First-principles data

At the ωB97M-V//PBE0-D3(BJ) level, the gas-phase reaction SnCl(NH2)3 → Sn(NH2)3 + Cl shows a bond strength as the dissociation enthalpy at T = 298 K of 384.8 kJ mol⁻¹, a reaction Gibbs free energy at 298 K and 1 bar of 346 kJ mol⁻¹, a reaction Gibbs free energy at 500 K and 1 bar of 319 kJ mol⁻¹ and a reaction Gibbs free energy at 700 K and 1 bar of 291 kJ mol⁻¹.

According to r²SCAN-D4//PBE0-D3(BJ), the gas-phase reaction YCp3 → YCp2 + Cp (remark: not checked against measurements) has a bond strength as the dissociation enthalpy at T = 298 K of 382.6 kJ mol⁻¹.

At the PBE0-D3(BJ) level, the gas-phase reaction ZrCl2 → ZrCl + Cl (remark: not checked against measurements; a ground state's spin is unsure; spin-orbit coupling is treated only roughly) shows a bond strength as the dissociation enthalpy at T = 298 K of 511.7 kJ mol⁻¹ and a ΔrS(298 K, 1 bar) of 109 J/(mol K).

At the CCSD(T)//PBE0-D3(BJ) level, the gas-phase reaction AuF → Au + F (remark: not checked against measurements) shows a bond strength as the dissociation enthalpy at T = 298 K of 288.8 kJ mol⁻¹.

At the CCSD(T)//PBE0-D3(BJ) level, the gas-phase reaction WO2 → WO + O (remark: not checked against measurements; spin-orbit coupling is treated only roughly; a ground state's spin is unsure) shows a bond strength as the dissociation enthalpy at T = 298 K of 659.2 kJ mol⁻¹.

At the PBE0-D3(BJ) level, the gas-phase reaction SiF3(NHMe) → SiF3 + NHMe (remark: not checked against measurements) shows a bond strength as the dissociation enthalpy at T = 298 K of 446.9 kJ mol⁻¹ and a ΔrS(298 K, 1 bar) of 167 J/(mol K).

At the ωB97M-V//PBE0-D3(BJ) level, the gas-phase reaction BMe2(dmp) → BMe2 + dmp (dmp: 3-dimethylaminopropyl) (remark: not checked against measurements) shows a bond strength as the dissociation enthalpy at T = 298 K of 491.3 kJ mol⁻¹, a reaction Gibbs free energy at 298 K and 1 bar of 417 kJ mol⁻¹, a reaction Gibbs free energy at 500 K and 1 bar of 367 kJ mol⁻¹ and a reaction Gibbs free energy at 700 K and 1 bar of 317 kJ mol⁻¹.

At the CCSD(T)//PBE0-D3(BJ) level, the gas-phase reaction Ti(MeCp)Et3 → Ti(MeCp)Et2 + Et shows a bond strength as the dissociation enthalpy at T = 298 K of 225.0 kJ mol⁻¹.

At the ωB97M-V//PBE0-D3(BJ) level, the gas-phase reaction SnF → Sn + F (remark: spin-orbit coupling is treated only roughly) shows a bond strength as the dissociation enthalpy at T = 298 K of 465.8 kJ mol⁻¹, a reaction Gibbs free energy at 298 K and 1 bar of 440 kJ mol⁻¹, a reaction Gibbs free energy at 500 K and 1 bar of 422 kJ mol⁻¹ and a reaction Gibbs free energy at 700 K and 1 bar of 404 kJ mol⁻¹.

At the ωB97M(2)//PBE0-D3(BJ) level, the gas-phase reaction BFCl2 → BCl2 + F (remark: not checked against measurements) shows a bond strength as the dissociation enthalpy at T = 298 K of 689.0 kJ mol⁻¹.

According to ωB97M-V//PBE0-D3(BJ), the gas-phase reaction ScCp2(NHtBu) → ScCp2 + NHtBu (remark: not checked against measurements) has a bond strength as the dissociation enthalpy at T = 298 K of 345.3 kJ mol⁻¹, a reaction Gibbs free energy at 298 K and 1 bar of 281 kJ mol⁻¹, a reaction Gibbs free energy at 500 K and 1 bar of 238 kJ mol⁻¹ and a reaction Gibbs free energy at 700 K and 1 bar of 195 kJ mol⁻¹.

According to PBE0-D3(BJ), the gas-phase reaction CH3Br → CH2Br + H has a bond strength as the dissociation enthalpy at T = 298 K of 405.8 kJ mol⁻¹ and a ΔrS(298 K, 1 bar) of 130 J/(mol K).

According to ωB97M(2)//PBE0-D3(BJ), the gas-phase reaction In(Me-amd)3 → In(Me-amd)2 + Me-amd (Me-amd: N,N'-dimethylacetamidinato) (remark: not checked against measurements) has a bond strength as the dissociation enthalpy at T = 298 K of 332.9 kJ mol⁻¹.

According to ωB97M(2)//PBE0-D3(BJ), the gas-phase reaction CoCp(C2H4)2 → Co(C2H4)2 + Cp (remark: not checked against measurements; far from the other functionals) has a bond strength as the dissociation enthalpy at T = 298 K of 410.3 kJ mol⁻¹.

According to PBE0-D3(BJ), the gas-phase reaction MoOI4 → MoOI3 + I has a bond strength as the dissociation enthalpy at T = 298 K of 86.9 kJ mol⁻¹ and a ΔrS(298 K, 1 bar) of 138 J/(mol K).

At the ωB97M(2)//PBE0-D3(BJ) level, the gas-phase reaction Co(MeCp)2 → Co(MeCp) + MeCp (remark: not checked against measurements; far from the other functionals; a ground state's spin is unsure) shows a bond strength as the dissociation enthalpy at T = 298 K of 466.1 kJ mol⁻¹.